Calculated properties

[HISS] monoclinic HfO2 (P21/c), Ti on Hf's site next to interstitial N, net spin 0 μB at charge -1 and 1 μB at charge -2, in a metastable form at charge -2 (remark: one charge is never the lowest (negative U); such values missed their lab check): structural relaxation energy of the q = -1 state from the atomic positions of the q = -2 state = 1.23 eV, structural relaxation energy of the q = -2 state from the atomic positions of the q = -1 state = 1.11 eV
[r2SCAN meta-GGA] beta-Si3N4, nearest-neighbor B_Si–Si_N pair, on the N site with 3 Si neighbours at a mean 1.73 Å, net spin 1 μB at charge -1 and 0 μB at charge -2, in a metastable form at charge -2 (remark: one charge is never the lowest (negative U); the same atoms are lower as another defect; such values missed their lab check): structural relaxation energy of the q = -1 state from the atomic positions of the q = -2 state = 0.70 eV, Huang–Rhys factor S for relaxation in charge state -1 from the geometry of charge state -2 = 9.2, accepting-mode phonon energy ħΩ for charge state -1, along the -1/-2 configuration coordinate = 65 meV, structural relaxation energy of the q = -2 state from the atomic positions of the q = -1 state = 0.69 eV, Huang–Rhys factor S for relaxation in charge state -2 from the geometry of charge state -1 = 9.1, accepting-mode phonon energy ħΩ for charge state -2, along the -1/-2 configuration coordinate = 65 meV
[DD-r2SCAN] AlN (aluminum nitride), nearest-neighbor Ga_Al–Va_Al pair, net spin 1 μB at charge -2 and 0 μB at charge -3, in a metastable form at charge -2 (remark: such values missed their lab check): structural relaxation energy of the q = -2 state from the atomic positions of the q = -3 state = 0.80 eV, Huang–Rhys factor S for relaxation in charge state -2 from the geometry of charge state -3 = 15, accepting-mode phonon energy ħΩ for charge state -2, along the -2/-3 configuration coordinate = 44 meV, structural relaxation energy of the q = -3 state from the atomic positions of the q = -2 state = 0.86 eV, Huang–Rhys factor S for relaxation in charge state -3 from the geometry of charge state -2 = 16, accepting-mode phonon energy ħΩ for charge state -3, along the -2/-3 configuration coordinate = 46 meV
[HISS] InGaZnO4 (indium gallium zinc oxide) (P2/m, monoclinic), nearest-neighbor Li_Zn–F_i pair, with its cations ordered, net spin 3 μB at charge +1 and 2 μB at charge 0, in a metastable form at charge 0 (remark: the same atoms are lower as another defect; from an extrapolated curve; such values missed their lab check): structural relaxation energy of the q = +1 state from the atomic positions of the q = 0 state = 1.22 eV, Huang–Rhys factor S for relaxation in charge state +1 from the geometry of charge state 0 = 43
[DD-r2SCAN] C (Fd-3m, cubic), point defect Pt_C, net spin 0 μB at charge 0 and 1 μB at charge -1, in a metastable form at charge -1 (remark: the spin is unsure; such values missed their lab check): structural relaxation energy of the q = 0 state from the atomic positions of the q = -1 state = 0.17 eV, Huang–Rhys factor S for relaxation in charge state 0 from the geometry of charge state -1 = 4.2, accepting-mode phonon energy ħΩ for charge state 0, along the 0/-1 configuration coordinate = 42 meV, structural relaxation energy of the q = -1 state from the atomic positions of the q = 0 state = 0.15 eV, Huang–Rhys factor S for relaxation in charge state -1 from the geometry of charge state 0 = 3.8, accepting-mode phonon energy ħΩ for charge state -1, along the 0/-1 configuration coordinate = 39 meV
[r2SCAN meta-GGA] Si, nearest-neighbor N_i–O_i pair, net spin 0 μB at charge +1 and 1 μB at charge 0 (remark: one charge is never the lowest (negative U); from an extrapolated curve; such values missed their lab check): structural relaxation energy of the q = 0 state from the atomic positions of the q = +1 state = 0.27 eV
[HSE06 hybrid DFT] GaN (gallium nitride), nearest-neighbor S_N–Va_N pair, net spin 0 μB at charge +2 and 1 μB at charge +1 (remark: the pair isn't bound at some charges; such values missed their lab check): structural relaxation energy of the q = +2 state from the atomic positions of the q = +1 state = 0.76 eV, Huang–Rhys factor S for relaxation in charge state +2 from the geometry of charge state +1 = 29, accepting-mode phonon energy ħΩ for charge state +2, along the +2/+1 configuration coordinate = 23 meV, structural relaxation energy of the q = +1 state from the atomic positions of the q = +2 state = 0.71 eV, Huang–Rhys factor S for relaxation in charge state +1 from the geometry of charge state +2 = 26, accepting-mode phonon energy ħΩ for charge state +1, along the +2/+1 configuration coordinate = 23 meV
[DD-r2SCAN] 4H-SiC, point defect Fe_Si, on the hexagonal site of Si, net spin 4 μB at charge 0 and 5 μB at charge -1 (remark: such values missed their lab check): structural relaxation energy of the q = 0 state from the atomic positions of the q = -1 state = 0.28 eV, Huang–Rhys factor S for relaxation in charge state 0 from the geometry of charge state -1 = 3.7, accepting-mode phonon energy ħΩ for charge state 0, along the 0/-1 configuration coordinate = 64 meV, structural relaxation energy of the q = -1 state from the atomic positions of the q = 0 state = 0.30 eV, Huang–Rhys factor S for relaxation in charge state -1 from the geometry of charge state 0 = 3.8, accepting-mode phonon energy ħΩ for charge state -1, along the 0/-1 configuration coordinate = 68 meV
[DD-r2SCAN] alpha-Al2O3 (R-3c, rhombohedral), point defect Hg_Al, net spin 0 μB at charge -1 and 1 μB at charge -2 (remark: such values missed their lab check): structural relaxation energy of the q = -1 state from the atomic positions of the q = -2 state = 1.47 eV, Huang–Rhys factor S for relaxation in charge state -1 from the geometry of charge state -2 = 28, accepting-mode phonon energy ħΩ for charge state -1, along the -1/-2 configuration coordinate = 45 meV, structural relaxation energy of the q = -2 state from the atomic positions of the q = -1 state = 1.41 eV, Huang–Rhys factor S for relaxation in charge state -2 from the geometry of charge state -1 = 28, accepting-mode phonon energy ħΩ for charge state -2, along the -1/-2 configuration coordinate = 42 meV
[DD-r2SCAN] β-Ga2O3 (C2/m, monoclinic), nearest-neighbor F_O–Va_Ga pair, on the Ga site with 4 O neighbours at a mean 1.84 Å and the O site with 3 Ga neighbours at a mean 1.91 Å, net spin 3 μB at charge +1 and 2 μB at charge 0, in a metastable form at charge +1 (remark: such values missed their lab check): structural relaxation energy of the q = +1 state from the atomic positions of the q = 0 state = 1.22 eV, Huang–Rhys factor S for relaxation in charge state +1 from the geometry of charge state 0 = 33, accepting-mode phonon energy ħΩ for charge state +1, along the +1/0 configuration coordinate = 32 meV, structural relaxation energy of the q = 0 state from the atomic positions of the q = +1 state = 1.57 eV, Huang–Rhys factor S for relaxation in charge state 0 from the geometry of charge state +1 = 40, accepting-mode phonon energy ħΩ for charge state 0, along the +1/0 configuration coordinate = 36 meV
[HISS] monoclinic ZrO2 (P2_1/c, monoclinic), point defect C_i, net spin 1 μB at charge -1 and 0 μB at charge -2, in a metastable form at charge -1 (remark: one charge is never the lowest (negative U); such values missed their lab check): structural relaxation energy of the q = -1 state from the atomic positions of the q = -2 state = 1.17 eV, Huang–Rhys factor S for relaxation in charge state -1 from the geometry of charge state -2 = 29, accepting-mode phonon energy ħΩ for charge state -1, along the -1/-2 configuration coordinate = 35 meV, structural relaxation energy of the q = -2 state from the atomic positions of the q = -1 state = 1.20 eV, Huang–Rhys factor S for relaxation in charge state -2 from the geometry of charge state -1 = 25, accepting-mode phonon energy ħΩ for charge state -2, along the -1/-2 configuration coordinate = 42 meV
[HISS] quartz (SiO2) (P3_221, trigonal), nearest-neighbor Ge_Si–Sn_Si pair, net spin 1 μB at charge -1 and 0 μB at charge -2 (remark: the same atoms are lower as another defect; such values missed their lab check): structural relaxation energy of the q = -1 state from the atomic positions of the q = -2 state = 1.61 eV, Huang–Rhys factor S for relaxation in charge state -1 from the geometry of charge state -2 = 49, accepting-mode phonon energy ħΩ for charge state -1, along the -1/-2 configuration coordinate = 27 meV, structural relaxation energy of the q = -2 state from the atomic positions of the q = -1 state = 1.61 eV, Huang–Rhys factor S for relaxation in charge state -2 from the geometry of charge state -1 = 49, accepting-mode phonon energy ħΩ for charge state -2, along the -1/-2 configuration coordinate = 27 meV
[DD-r2SCAN] ordered Hf0.5Zr0.5O2 (Pc, monoclinic), nearest-neighbor W_Hf–H_i pair, net spin 1 μB at charge 0 and 2 μB at charge -1, in a metastable form at charge 0 (remark: such values missed their lab check): structural relaxation energy of the q = 0 state from the atomic positions of the q = -1 state = 1.12 eV, Huang–Rhys factor S for relaxation in charge state 0 from the geometry of charge state -1 = 24, accepting-mode phonon energy ħΩ for charge state 0, along the 0/-1 configuration coordinate = 41 meV, structural relaxation energy of the q = -1 state from the atomic positions of the q = 0 state = 1.15 eV, Huang–Rhys factor S for relaxation in charge state -1 from the geometry of charge state 0 = 26, accepting-mode phonon energy ħΩ for charge state -1, along the 0/-1 configuration coordinate = 38 meV
[DD-r2SCAN] MgO (Fm-3m), Re on Mg's site, net spin 1 μB at charge +4 and 2 μB at charge +3 (remark: an unsure charge correction; such values missed their lab check): structural relaxation energy of the q = +4 state from the atomic positions of the q = +3 state = 1.19 eV, Huang–Rhys factor S for relaxation in charge state +4 from the geometry of charge state +3 = 15, accepting-mode phonon energy ħΩ for charge state +4, along the +4/+3 configuration coordinate = 78 meV, structural relaxation energy of the q = +3 state from the atomic positions of the q = +4 state = 1.23 eV, Huang–Rhys factor S for relaxation in charge state +3 from the geometry of charge state +4 = 16, accepting-mode phonon energy ħΩ for charge state +3, along the +4/+3 configuration coordinate = 75 meV
[HISS] zinc-blende GaAs (F-43m), interstitial As, net spin 1 μB at charge 0 and 0 μB at charge -1, in a metastable form at charge 0 (remark: such values missed their lab check): structural relaxation energy of the q = 0 state from the atomic positions of the q = -1 state = 0.33 eV, Huang–Rhys factor S for relaxation in charge state 0 from the geometry of charge state -1 = 35, accepting-mode phonon energy ħΩ for charge state 0, along the 0/-1 configuration coordinate = 9 meV, structural relaxation energy of the q = -1 state from the atomic positions of the q = 0 state = 0.40 eV, Huang–Rhys factor S for relaxation in charge state -1 from the geometry of charge state 0 = 29, accepting-mode phonon energy ħΩ for charge state -1, along the 0/-1 configuration coordinate = 13 meV
[HSE06 hybrid DFT] hexagonal La2O3, point defect Ti_La, net spin 1 μB at charge 0 and 0 μB at charge -1, in a metastable form at charge -1 (remark: a lower electronic state was found; such values missed their lab check): structural relaxation energy of the q = 0 state from the atomic positions of the q = -1 state = 1.09 eV, Huang–Rhys factor S for relaxation in charge state 0 from the geometry of charge state -1 = 32, accepting-mode phonon energy ħΩ for charge state 0, along the 0/-1 configuration coordinate = 29 meV, accepting-mode phonon energy ħΩ for charge state -1, along the 0/-1 configuration coordinate = 26 meV
[DD-r2SCAN] zircon-type HfSiO4, point defect Fe_Hf, net spin 6 μB at charge 0 and 5 μB at charge -1 (remark: the spin is unsure; from an extrapolated curve; such values missed their lab check): structural relaxation energy of the q = 0 state from the atomic positions of the q = -1 state = 1.32 eV, Huang–Rhys factor S for relaxation in charge state 0 from the geometry of charge state -1 = 35
[r2SCAN+rVV10 with HSE06 band edges] alpha-Bi2Se3, point defect Ti_i (remark: a lower state may be missing; a charge may not be stable; unreliable, as a larger cell changes the relaxation energy greatly; this method missed its lab check on levels): relaxation energy for electron capture in charge state +4 = 0.11 eV, average phonon energy for electron capture in charge state +4 = 19 meV
[r2SCAN meta-GGA] ZrSiO4 (I4_1/amd, tetragonal), point defect N_O, net spin 1 μB at charge 0 and 0 μB at charge -1 (remark: such values missed their lab check): structural relaxation energy of the q = 0 state from the atomic positions of the q = -1 state = 1.11 eV, Huang–Rhys factor S for relaxation in charge state 0 from the geometry of charge state -1 = 23, accepting-mode phonon energy ħΩ for charge state 0, along the 0/-1 configuration coordinate = 41 meV, structural relaxation energy of the q = -1 state from the atomic positions of the q = 0 state = 1.15 eV, Huang–Rhys factor S for relaxation in charge state -1 from the geometry of charge state 0 = 22, accepting-mode phonon energy ħΩ for charge state -1, along the 0/-1 configuration coordinate = 44 meV